First-principles data

compound & space group & case & method & remark & result & experimental value \\
\hline
fcc gold & - & -0.75% [111] uniaxial strain & optB86b-vdW & - & near-Fermi-level density of states (DOS, window half-width ≈ 0.2 eV) 0.287 states/eV per atom; mean magnitude of the group velocity on the Fermi surface 13.38 10⁵ m/s; Drude plasma energy ħω_p averaged over directions 8.889 eV; free-carrier plasma energy in the ab plane 8.890 eV; c-axis Drude plasma frequency 8.886 eV; direction-averaged resistivity scaling figure of merit (ρ0λ) 8.452 10⁻¹⁶ Ω m² & unstrained Au (Fm-3m): plasma energy = 9.01 eV (unscreened Drude value), plasma energy = 8.89 eV (Drude fit to optical data), plasma energy = 9.1 eV (Drude model parameter) \\
Ti2PtPdGa2 & P-6m2 & at 8 GPa & r2SCAN-L & - & near-Fermi-level density of states (DOS, window half-width ≈ 0.2 eV) 0.598 states/eV per atom & - \\
LuRhPt & Imma & - & r2SCAN+SOC & - & near-Fermi-level density of states (DOS, window half-width ≈ 0.2 eV) 0.827 states/eV per atom & - \\
NbPtSi2 & P4/nmm & lattice fixed to that of NbNiSi2 & HSE & - & near-Fermi-level density of states (DOS, window half-width ≈ 0.2 eV) 0.365 states/eV per atom & - \\
V5RuGe2 & P-4m2 & - & r2SCAN+SOC & - & near-Fermi-level density of states (DOS, window half-width ≈ 0.2 eV) 0.506 states/eV per atom & - \\
Ti3HfC2N2 & Cmmm & - & r2SCAN-L & - & near-Fermi-level density of states (DOS, window half-width ≈ 0.2 eV) 0.334 states/eV per atom & - \\
LaZnGa2 & R-3m & - & HSE12s & - & near-Fermi-level density of states (DOS, window half-width ≈ 0.2 eV) 0.324 states/eV per atom; mean magnitude of the group velocity on the Fermi surface 6.557 10⁵ m/s & - \\
TiCuAl2 & P4/mmm & - & rSCAN & - & near-Fermi-level density of states (DOS, window half-width ≈ 0.2 eV) 0.438 states/eV per atom; mean magnitude of the group velocity on the Fermi surface 4.851 10⁵ m/s & - \\
BaPdGe3 & I4mm & -1% [110] uniaxial strain & HISS & - & near-Fermi-level density of states (DOS, window half-width ≈ 0.2 eV) 0.307 states/eV per atom; strain energy Es 0.784 meV atom⁻¹; σ_uniaxial (tensile > 0) -1.113 GPa & - \\
TiMoSSe3 & P3m1 & - & LDA & - & near-Fermi-level density of states (DOS, window half-width ≈ 0.2 eV) 0.309 states/eV per atom; polycrystalline shear modulus in the Voigt-Reuss-Hill approximation 26.75 GPa; polycrystalline Young's modulus (Hill) 68.57 GPa; elastic stiffness constant C11 167.7 GPa; elastic stiffness constant C12 52.45 GPa; elastic stiffness constant C13 17.26 GPa & - \\
CoIrGe2 & Pmn21 & +1% [010] uniaxial strain & MS-PBEl & - & near-Fermi-level density of states (DOS, window half-width ≈ 0.2 eV) 0.681 states/eV per atom & - \\
SrMgAgZn & R3m & - & HSE & - & near-Fermi-level density of states (DOS, window half-width ≈ 0.2 eV) 0.518 states/eV per atom; mean magnitude of the group velocity on the Fermi surface 6.852 10⁵ m/s & - \\
Sr2PtZnN & P4/mmm & lattice fixed to that of Sr2NiZnN & LDA & doubtful & near-Fermi-level density of states (DOS, window half-width ≈ 0.2 eV) 0.585 states/eV per atom & - \\
TiIr2 & Cmmm & - & r²SCAN & - & near-Fermi-level density of states (DOS, window half-width ≈ 0.2 eV) 0.571 states/eV per atom & - \\
Y2HfC3 & I4/mmm & - & r²SCAN & - & near-Fermi-level density of states (DOS, window half-width ≈ 0.2 eV) 0.604 states/eV per atom; Drude plasma energy ħω_p averaged over directions 5.765 eV; free-carrier plasma energy in the ab plane 6.025 eV; c-axis Drude plasma frequency 5.207 eV; direction-averaged resistivity scaling figure of merit (ρ0λ) 8.544 10⁻¹⁶ Ω m²; basal-plane ρλ 8.144 10⁻¹⁶ Ω m² & - \\
TiHf2B6 & P6/mmm & - & mBEEF & - & near-Fermi-level density of states (DOS, window half-width ≈ 0.2 eV) 0.096 states/eV per atom & - \\
NiCo2Ge2 & P3m1 & - & LDA (VWN) & - & near-Fermi-level density of states (DOS, window half-width ≈ 0.2 eV) 0.868 states/eV per atom & - \\
CaScGa & P4/nmm & - & GGA-PBEsol & - & near-Fermi-level density of states (DOS, window half-width ≈ 0.2 eV) 0.706 states/eV per atom; polycrystalline shear modulus in the Voigt-Reuss-Hill approximation 19.28 GPa; polycrystalline Young's modulus (Hill) 50.39 GPa; elastic stiffness constant C11 66.52 GPa; elastic stiffness constant C12 19.31 GPa; elastic stiffness constant C13 40.38 GPa & - \\
BaCrNiAs2 & I-4m2 & +1.2% equibiaxial strain in (100) & LDA & - & near-Fermi-level density of states (DOS, window half-width ≈ 0.2 eV) 0.596 states/eV per atom; spin polarisation of the electronic states near the Fermi level 63.76 %; maximum spin magnetic moment on a single atom 2.090 μB & - \\
bcc columbium & - & -1% equibiaxial strain in (001) & vdW-DF-cx & - & near-Fermi-level density of states (DOS, window half-width ≈ 0.2 eV) 1.513 states/eV per atom; mean magnitude of the group velocity on the Fermi surface 5.657 10⁵ m/s; strain energy Es 2.636 meV atom⁻¹; mean in-plane stress (negative in compression) -2.649 GPa & - \\
Cd2Fe3Si & R-3m & +0.8% equibiaxial strain in (0001) & GGA-PBEsol & - & near-Fermi-level density of states (DOS, window half-width ≈ 0.2 eV) 0.750 states/eV per atom; spin polarisation of the electronic states near the Fermi level -52.19 %; maximum spin magnetic moment on a single atom 2.022 μB; strain energy Es 1.434 meV atom⁻¹; mean in-plane stress (negative in compression) 2.028 GPa & - \\
B2 VRu & Pm-3m & -1% equibiaxial strain in (111) & rSCAN & - & near-Fermi-level density of states (DOS, window half-width ≈ 0.2 eV) 1.528 states/eV per atom; mean magnitude of the group velocity on the Fermi surface 3.185 10⁵ m/s; strain energy Es 3.579 meV atom⁻¹; mean in-plane stress (negative in compression) -4.150 GPa & - \\
NbTiSi & I4/mmm & - & r2SCAN+rVV10 & - & near-Fermi-level density of states (DOS, window half-width ≈ 0.2 eV) 0.594 states/eV per atom & - \\
Sc2GeSb & R-3m & - & OFR2 & - & near-Fermi-level density of states (DOS, window half-width ≈ 0.2 eV) 0.546 states/eV per atom; mean magnitude of the group velocity on the Fermi surface 5.105 10⁵ m/s & - \\
LaOsGe3 & I4mm & - & HSE & - & near-Fermi-level density of states (DOS, window half-width ≈ 0.2 eV) 0.295 states/eV per atom & - \\
ZrNbRe2 & P4/mmm & - & optB88-vdW & - & near-Fermi-level density of states (DOS, window half-width ≈ 0.2 eV) 0.618 states/eV per atom; mean magnitude of the group velocity on the Fermi surface 5.299 10⁵ m/s & - \\
HfRu2P2 & I4/mmm & - & LDA & - & near-Fermi-level density of states (DOS, window half-width ≈ 0.2 eV) 0.333 states/eV per atom & - \\
TiGe & P213 & lattice fixed to that of CrGe & BEEF-vdW & - & near-Fermi-level density of states (DOS, window half-width ≈ 0.2 eV) 0.803 states/eV per atom & - \\
TiMoGe2Si2 & Amm2 & +2% [001] uniaxial strain & GGA-PBEsol & - & near-Fermi-level density of states (DOS, window half-width ≈ 0.2 eV) 0.428 states/eV per atom; strain energy Es 5.327 meV atom⁻¹; σ_uniaxial (tensile > 0) 5.849 GPa & - \\
MnLi5 & Cmmm & - & HSE & not the ground state; doubtful: it relaxed to a cell whose proportions differ from the given one's by over 8% & near-Fermi-level density of states (DOS, window half-width ≈ 0.2 eV) 0.404 states/eV per atom; spin polarisation of the electronic states near the Fermi level -12.94 %; maximum spin magnetic moment on a single atom 4.836 μB & - \\
Fe2CrCSn & P4/mmm & +3% [001] uniaxial strain & r²SCAN & - & near-Fermi-level density of states (DOS, window half-width ≈ 0.2 eV) 0.682 states/eV per atom; spin polarisation of the electronic states near the Fermi level -10.27 %; maximum spin magnetic moment on a single atom 2.504 μB; σ_uniaxial (tensile > 0) 5.731 GPa & - \\
PtRhSi & F-43m & - & GGA-PBEsol & - & near-Fermi-level density of states (DOS, window half-width ≈ 0.2 eV) 0.324 states/eV per atom; mean magnitude of the group velocity on the Fermi surface 9.049 10⁵ m/s; polycrystalline shear modulus in the Voigt-Reuss-Hill approximation 84.84 GPa; polycrystalline Young's modulus (Hill) 227.2 GPa; elastic stiffness constant C11 436.2 GPa; elastic stiffness constant C12 134.4 GPa & - \\